Calculated properties

Q: What does r²SCAN give for Pca2₁ HfO₂ (εxx = εyy = +1% referred to the polar phase's (001) plane, this phase's own lowest-energy orientation) (remark: not checked against measurements)?
A: The relative energy with respect to the ferroelectric Pca2_1 film is -5.0 meV per formula unit.

Q: What does harmonic transition-state theory on r²SCAN+rVV10//rev-vdW-DF2 give for HCl* + O* → OH* + Cl* on Rh(111) (remark: the same calculation in rev-vdW-DF2 missed its lab check on barriers; no saddle, as the path falls straight to the products; the slab's lower magnetic state isn't used)?
A: The log10 k_fwd (s⁻¹ per site, unit coverages) at 200 °C is 11.9, the log10 k_fwd (s⁻¹ per site, unit coverages) at 300 °C is 11.8, the log10 k_fwd (s⁻¹ per site, unit coverages) at 400 °C is 11.7 and the common logarithm of the rate constant of the back reaction in s⁻¹ per site, at 300 °C and unit coverages is 1.4.

Q: What does LDA on r²SCAN+rVV10 geometries give for a shorted capacitor of tetragonal (P4mm) PbTiO3 (001) between Pt(001) electrodes (17 cation planes thick, ending in PbO, fcc Pt strained to fit the film, abrupt single-domain model, with La in place of all the outermost cations at its top interface, polarized away from the top interface) (remark: not checked against measurements; a band edge is near the Fermi level in r2SCAN+rVV10, so carriers may spill into the film)?
A: The out-of-plane electric field Ez inside the film (negative if antiparallel to P) is -2.3 MV/cm.

Q: What does r²SCAN + Boltzmann transport give for P-3m1 Pt2Al3(01-12) with one adsorbed C atom per cell (surface area per cell: 151 Å²) (remark: this method missed its lab check on pure metals)?
A: The non-specularity 1 − p of electron scattering (0 if specular) is 0.846, the surface-scattering contribution to the resistivity–thickness product per surface, thick-film limit, averaged over current directions is 24.43 μΩ cm nm, the (ρ − ρ_bulk)·d per surface of a thick film, current parallel to [2-1-10] is 20.27 μΩ cm nm, the (ρ − ρ_bulk)·d per surface of a thick film, current parallel to [01-1-1] is 28.58 μΩ cm nm, the effective diffuse-scattering area per defect is 49.4 Å² and the Δ(ρd) at 1 defect/nm², relative to the clean surface is 14.26 μΩ cm nm.

Task: estimate the transition-state theory on rev-vdW-DF2//r²SCAN+rVV10 result for the reaction [C4H10O3P]* + HfI4 → I* + [C4H10O3P]HfI3* at a full inhibitor layer of butylphosphonic acid (bound by BuPO3H2 → PC4H10O3* + ½ H2; 5.7 per nm²), less one molecule per cell, on clean ruthenium (0001) surface (10 Pa gas pressure, 1.57 nm² cell) (remark: not checked against measurements; a chelated product may be lower; from a constrained structure, not a true saddle; includes a rearrangement of the surface; the reference layer relaxed to a lower form; the top may be a constrained point on the way into the layer; with estimated vibrations).
Answer: common logarithm of the net per-site reaction rate in s⁻¹ at 150 °C, competition from other reactions ignored -14.2, common logarithm of the net per-site reaction rate in s⁻¹ at 250 °C, competition from other reactions ignored -11.6 and common logarithm of the net per-site reaction rate in s⁻¹ at 350 °C, competition from other reactions ignored -9.9

Task: estimate the r²SCAN-D4//ωB97X-D3(BJ) result for the gas-phase dissociative ionization e⁻ + SiH2(SiMe3) → SiH2⁺ + SiMe3 + 2 e⁻ (remark: not checked against measurements).
Answer: 0 K thermochemical limit for the reaction 11.63 eV

Q: What does PBE0-D3(BJ) give for the gas-phase reaction Rh(allyl)(C2H4)2 → Rh(allyl)(C2H4) + C2H4?
A: The shortest Rh-C separation between the reactant's central atom and its leaving ligand is 2.144 Å, the longest Rh-C bond length to the leaving ligand in the reactant is 2.167 Å, the overall Wiberg-Mayer bond order between the leaving ligand and the rest of the complex is 0.86, the net Bader charge on the leaving group in the reactant is -0.13 e and the vertical electronic dissociation energy (unrelaxed fragments) is 195 kJ mol⁻¹.

Task: estimate the HSE result for the N_O defect in a-In-Zn-O (In/Zn = 2/1) (oxygen position formerly bound to one zinc (1.98 Å) and three indium atoms (2.12, 2.12, 2.59 Å)) (remark: a learned potential made the glass; not checked against measurements, and a related check on crystals missed; the RPA puts such levels lower in energy; one site in one model).
Answer: charge-state transition level (-/+) under the CBM 0.51 eV

Q: What does HSE06 on r²SCAN geometries give for a Zn atom (bonded to 4 O and 1 H; to 5 O without the defect; 1.85 Å from the defect) at an O vacancy holding one H (charge -1; as H on metal; the missing O was bonded to 1 Ga and 2 Zn; nearest metals Zn at 1.9 Å, Ga at 2.0 Å, Zn at 2.1 Å, Ga at 2.6 Å and Zn at 2.9 Å) in amorphous InGaZnO₄ (a-InGaZnO₄) (remark: such values missed their lab check; a learned potential made the glass; metals trap two of the electrons, and in HSE06 such forms are almost never as stable as charge +1; includes a lasting rearrangement of the glass)?
A: The electric quadrupole interaction constant C_Q(⁶⁷Zn) is 31.7 MHz.

Q: What does PBEsol on r²SCAN geometries give for vacancy-assisted cobalt migration in hexagonal NbN (P-6m2) (N sublattice, paired with V_N, rich limits at the elemental references or the onset of spontaneous vacancy formation, other compounds not considered) (remark: the same calculation in r2SCAN missed its lab check; a lower path may be missing; diffusion in real samples may be far faster)?
A: The Ea for diffusion, equilibrium cv, Nb-rich is 3.69 eV and the Ea for diffusion, equilibrium cv, N-rich is 6.35 eV.

Q: What does RPBE//rev-vdW-DF2 give for the reaction Al(CH2CHCH2)(C2H5)2* → Al(CH2CHCH2)(C2H5)* + C2H5* on Al/Ni-terminated NiAl(110)?
A: The ETS relative to the gas-phase reactant is 0.54 eV.

Q: What does r²SCAN+rVV10 give for antipolar orthorhombic (Pbca) ZrO2 with Si on 12.5% of the cation sites, with the dopants filling adjacent cation planes in turn, normal to the polar phase's a axis (stress-free, Zr28Si4O64 cell) (remark: not checked against measurements)?
A: The computed electronic band gap (counting any defect levels) is 3.80 eV.

Q: What does r²SCAN+rVV10 give for the band of the C-C stretch of CH bonded to two C and Hf (mixed with the bend of CH bonded to two C and Hf; the highest in wavenumber of 4 such; one mode per cell) at the reacting site after the step O-H* + Hf(MeCp)2Me(OMe) → O-Hf(MeCp)2(OMe)* + CH4 on hydroxylated α-Al₂O₃(0001) (15.3 bridging OH/nm²) (1.4 nm² per periodic cell) (remark: such values missed their lab check in r2SCAN+rVV10; the product may have lower forms)?
A: The ω_harm is 1526 cm^-1 and the harmonic band position after H → D exchange is 1483 cm^-1.

Task: estimate the RPBE//rev-vdW-DF2 result for Ni(CH3NC(CH2)NCH3)(Me-amd) adsorbed on Si-terminated NiSi2(111) (Me-amd: N,N'-dimethylacetamidinate) (remark: the same calculation in rev-vdW-DF2 missed its lab check).
Answer: formation energy relative to Ni(s), CH₄(g), NH₃(g) and H₂(g) 10.77 eV

Task: estimate the transition-state theory on optB88-vdW//r²SCAN+rVV10 result for the reaction MoCp2H2 → MoH(C5H5)2* + H* (MoCp2H2 = bis(cyclopentadienyl)dihydridomolybdenum) at a full inhibitor layer of bis(dimethylamino)dimethylsilane (bound by SiMe2(NMe2)2 → SiC6H17N2* + ½ H2; 2.0 per nm²), less one molecule per cell, on bare Mo(110) (1.54 nm² cell, gas at 10 Pa) (remark: not checked against measurements; with estimated vibrations).
Answer: Arrhenius activation energy Ea with the adsorbed state as initial state, T = 250 °C 0.40 eV, log10(k/s⁻¹) from the adsorbed state at 250 °C 9.3, log10(k_rev/s⁻¹) at 250 °C 5.9 and log10 of the reactive sticking probability at 250 °C 0.0

Task: estimate the r²SCAN+rVV10//rev-vdW-DF2 result for the formation of Co(CO)₃* and NO* from Co(CO)₃(NO)* on the Si-terminated (111) face of CoSi₂ precoated with silicon at 16.1 at./nm² (slab cell with a surface area of 1.12 nm²) (remark: the same calculation in rev-vdW-DF2 missed its lab check on clean surfaces' barriers).
Answer: reaction barrier measured from the adsorbed reactant 1.09 eV, reverse barrier referenced to the products adsorbed separately 0.79 eV and ETS relative to the gas-phase reactant 0.00 eV

Q: What does r²SCAN give for tetragonal TaAl₃ (I4/mmm) (D022 structure, in tension along [110], other stresses relaxed)?
A: The transverse strain perpendicular to the loading direction and to [001] at 15% tensile strain is -1.1 %, the transverse strain perpendicular to the loading direction and to [001] at 17.5% tensile strain is -1.1 %, the transverse strain perpendicular to the loading direction and to [001] at 20% tensile strain is -1.2 % and the transverse strain perpendicular to the loading direction and to [001] at 22.5% tensile strain is -1.3 %.

Q: What does optB88-vdW//r²SCAN+rVV10 give for the reaction iPrOH → C3H7O* + H* (by C-H scission, with the H going to the surface's N; iPrOH = isopropanol) on pristine (100) surface of TiN (in-plane cell area 1.16 nm²) (remark: r2SCAN+rVV10 missed its lab check on barriers; its electronic state is in doubt)?
A: The surface reaction barrier starting from the adsorbed state is 1.34 eV and the transition-state energy relative to the separated reactants is 0.42 eV.

Task: estimate the transition-state theory on rev-vdW-DF2//r²SCAN+rVV10 result for the reaction SiH3Cl(g) → SiH2Cl* + H* (dissociative adsorption; SiH2Cl goes to the Si rest atom and H to the Si adatom) at an adatom and the nearest rest atom (bare Si and bare Si) on clean Si(111)-2×2 with adatoms (A_cell = 1.54 nm²) (remark: r2SCAN+rVV10 missed its lab check on barriers).
Answer: log10(k/s⁻¹) from the adsorbed state at 800 °C 9.0 and log10(k/s⁻¹) from the adsorbed state at 1000 °C 9.3

Q: What does HSE give for a Crᵢ center in MgAl₂O₄ spinel (each chemical potential set to the energy per atom of the pure element) (remark: a lower state may be missing; a hybrid suits this metal reservoir poorly; not checked against measurements)?
A: The formation energy with the Fermi level at midgap is 3.81 eV, the stable charge state q at midgap EF is 3 e, the defect formation energy ΔHD,q (q = +4, EF = EV) is -7.03 eV, the defect formation energy ΔHD,q (q = +3, EF = EV) is -6.96 eV, the defect formation energy ΔHD,q (q = +2, EF = EV) is -3.25 eV and the defect formation energy ΔHD,q (q = +1, EF = EV) is 1.85 eV.

Task: estimate the r²SCAN-D4//PBE0-D3(BJ) result for the gas-phase reaction BiH2(NEt2) → BiH3 + EtN=CHMe (remark: not checked against measurements).
Answer: reaction enthalpy at 298 K 41.2 kJ mol⁻¹

Q: What does HSE give for a Ruᵢ center in zinc-blende GaAs (F-43m) (ground-state structure at each charge state q)?
A: The isotropic elastic dipole in charge state 0 (positive for lattice expansion) is 3.9 eV.

Q: What does HSE06 (relaxed in HSE06) give for interstitial O in amorphous In-Ga-Zn oxide (In:Ga:Zn = 1:4:1) (at a site where it rests at charge 0 as a peroxide ion, with O bonded to Ga at 1.89 Å, In at 2.11 Å, and O bonded to Ga at 1.94 Å, Zn at 2.10 Å) (remark: a learned potential made the glass; not checked against measurements, and a related check on crystals missed; the RPA puts such levels lower in energy; one site in one model)?
A: The charge-state transition level (2-/0) under the CBM is 1.34 eV.

Q: What does rev-vdW-DF2 give for the elementary step CH₃C(ads) → CH₃(ads) + C(ads) on tetragonal WSi₂(112) with Si termination (remark: this method missed its lab check)?
A: The reaction barrier measured from the adsorbed reactant is 2.31 eV.